1. low-density amorphous structure of InGaZnO4 at 5.24 grams per cubic centimetre, O atom (bonded to 2 Ga and 1 Zn; 2.74 Å from the defect) at interstitial H (charge -1; as H on metal; nearest metals In at 1.7 Å, Ga at 2.7 Å, Zn at 3.0 Å, Zn at 3.3 Å and Ga at 3.5 Å): r²SCAN (remark: such values missed their lab check; a learned potential made the glass; usually not the lowest form at this charge) quadrupole coupling C_Q of ¹⁷O 5.62 MHz, field-gradient asymmetry η 0.53